[HSE06 hybrid DFT] Na2NbO2(AsO4) (space group C2/c), (001) slab, half a plane of O termination above O, NaOAs, Nb, 2 O, O, 2 Na, O, 2 O, Nb, NaOAs, O, 2 O and O, from the bulk band edges: VBM depth below vacuum = 8.7 eV
[HSE06 hybrid DFT] Sr3CaO4 (space group Cmmm), (010) surface, ending in SrCaO2 over Sr2O2, from the bulk band edges: electron affinity = 0.1 eV
[HSE06 hybrid DFT] phosphorus (space group Cmce): calculated monolayer energy gap = 1.52 eV
[HSE06 hybrid DFT] monoclinic hafnium oxide (space group P21/c), C_O-Cu_i (remark: C_O–Cu_i(+7) may not be converged; a level of C_O–Cu_i may be missing; shallow levels aren't counted): highest stable charge state = 7 e